{"compound": "(112̄0) SrAg₂Zn surface", "space_group": "R3m", "system": "thickness t = 9.1 Å", "method": "HSE06 hybrid DFT", "near-Fermi-level density of states (DOS, window half-width ≈ 0.2 eV) [states/eV per atom]": 0.354}
{"compound": "BaGaSbF", "space_group": "P4/nmm", "system": "(100) surface, 4.8 Å film", "method": "r2SCAN meta-GGA", "remark": "doubtful", "near-Fermi-level density of states (DOS, window half-width ≈ 0.2 eV) [states/eV per atom]": 0.590}
{"compound": "(101̄0) Ca₂Mg₃Ag surface", "space_group": "P6₃/mmc", "system": "thickness t = 10.5 Å", "method": "r²SCAN+D4", "near-Fermi-level density of states (DOS, window half-width ≈ 0.2 eV) [states/eV per atom]": 0.702}
{"compound": "IrSn2", "space_group": "Fm-3m", "system": "(311) surface, 7.7 Å film", "method": "r²SCAN+SOC", "near-Fermi-level density of states (DOS, window half-width ≈ 0.2 eV) [states/eV per atom]": 0.698}